DFT results

compound & space group & case & theory & remark & result & expt. \\
\hline
NaCl-type mercury(II) telluride & - & - & SCAN & - & density of states within about 0.4 eV of the Fermi energy 0.536 states/eV per atom & - \\
trigonal zirconium molybdenum sulfide ZrMoS₄ & No. 164 & neutral sulfur self-interstitial, 48-atom cell & HSEsol & doubtful: the cells may differ in a second way, such as a distortion that only some of them made, so their differences needn't come from the stated change & density of states within about 0.4 eV of the Fermi energy 0.198 states/eV per atom & - \\
orthorhombic In₄GaP₄Sb & No. 44 & (010) surface plane, 8.4 Å film & TM & - & electron affinity 4.00 eV & - \\
Sc3Zn4Si2 & P-62m & (10-10) surface, 5.6 Å film & DFT-LDA & doubtful: it includes the strain energy of another functional's geometry & γ_surf 2.06 J m⁻² & - \\
beta-NaFeO2-type cadmium germanium nitride & - & (010) surface plane, 13.7 Å film & TASK & - & electron affinity 3.69 eV & - \\
tetragonal Al₄SnSiTe₂ & No. 82 & - & DFT-LDA & doubtful: it includes the strain energy of another functional's geometry & ΔE_mix vs. I4̄2d Al₂SiTe and I4̄2d Al₂SnTe 6.306 meV atom⁻¹ & - \\
orthorhombic Ta₃C₂N & No. 40 & - & HSE06 hybrid DFT & doubtful: it includes the strain energy of another functional's geometry & ΔE_mix vs. P6̄2m TaN and P6̄2m TaC -39.60 meV atom⁻¹ & - \\
monoclinic Pd₃AsSe & No. 12 & (100) surface plane, 15.3 Å film & r2SCAN+rVV10 & - & γ_surf 0.78 J m⁻² & - \\
orthorhombic tin(IV) oxide & No. 62 & (001) surface plane, 16.9 Å film & HSE06 hybrid DFT & - & electron affinity 6.15 eV & SnO2 (P42/mnm): electron affinity 4.8 eV \\
NiAs-type scandium monotelluride & No. 194 & (112̄0) surface plane, 14.1 Å film & r2SCAN+SOC & doubtful: it includes the strain energy of another functional's geometry & γ_surf 0.75 J m⁻² & - \\
LaAg₂Zn intermetallic & - & (112̄0)-oriented film, about 11 Å thick (on the ordered crystal's own axes), with Cu for the outermost Ag & r2SCAN meta-GGA & - & density of states within about 0.2 eV of the Fermi energy 0.726 states/eV per atom & - \\
tetragonal Fe₂PtPdNi₂ intermetallic & No. 123 & (110) surface plane, 7.4 Å film & r2SCAN+rVV10 & - & E_vac − E_F 4.81 eV & - \\